Zr2Ta3Os2Ir3 (space group Immm) was studied in DFT (PBE), where its density equals 16.02 g/cm³, its cohesive energy equals 8.10 eV/atom and its states at Fermi level equals 0.78 per eV per atom.
Al8Fe5 (space group I-43m) was studied in r2SCAN meta-GGA, where its volume equals 13.2 Å³/atom.
Within HSE06 hybrid DFT, BiPbTe4 (space group P-3m1) is found to have a calculated least direct gap of 0.77 eV.
Fe3MgO5 (space group Cmcm) was studied in r²SCAN+U, where its largest atomic moment equals 3.88 μB, its magnetisation equals 0.00 T and its lead of parallel spins over the best other order equals -94 meV per magnetic atom.
Within r2SCAN meta-GGA, Zn3Mn3SiAs2 (space group Amm2) is found to have a density of 6.16 g/cm³, an energy above competing phases of 225 meV/atom, a cohesive energy of 2.79 eV/atom and a states at Fermi level of 0.30 per eV per atom.
AuTlI2 (space group I4_1/amd) was studied in r2SCAN meta-GGA, where its density equals 7.02 g/cm³, its energy above competing phases equals 107 meV/atom and its cohesive energy equals 2.31 eV/atom.
FeN2 (space group Pnnm) was studied in r2SCAN meta-GGA, where its volume equals 8.0 Å³/atom.
Os2Zr3Mg (space group P4/mmm) was studied in r2SCAN meta-GGA, where its shear modulus equals 77 GPa and its Young's modulus equals 194 GPa.
ZnNdRbO3 (space group C2/m) was studied in r2SCAN meta-GGA (remark: 4f moments left out), where its magnetic moment equals 0.00 μB/atom.
Within r²SCAN+U, brownmillerite GaMnCa2O5 (space group Ima2) is found to have a magnetic moment of 0.44 μB/atom.
Ir2MnTi (space group Fm-3m) was studied in r²SCAN+rVV10, where its density equals 14.10 g/cm³, its energy above competing phases equals -49 meV/atom, its cohesive energy equals 6.66 eV/atom and its states at Fermi level equals 0.11 per eV per atom.
Within r2SCAN meta-GGA, Li2AgO2 (space group C2/m) is found to have a calculated band gap of 0.52 eV.